| Crystal | Symmetry | Method | Result |
|---|---|---|---|
| monoclinic Mn-Co-Ni compound MnCoNi10 | C2/m, No. 12 | PBEsol | density of states N(E) averaged over approximately EF ± 0.4 eV 1.263 states/eV per atom; spin polarisation of the electronic states near the Fermi level -45.74 %; VRH shear modulus G 111.9 GPa; Young's modulus (Voigt–Reuss–Hill average) 287.9 GPa; largest normal-mode wavenumber at the simulation cell's Brillouin-zone center 310.2 1/cm; highest spin magnetic moment among all atomic sites 3.042 μB |
| Zr4Cu3PdAl4 | P2/m | HSE06 | density of states N(E) averaged over approximately EF ± 0.4 eV 0.425 states/eV per atom; spin polarisation of the electronic states near the Fermi level 1.51 %; highest spin magnetic moment among all atomic sites 0.775 μB |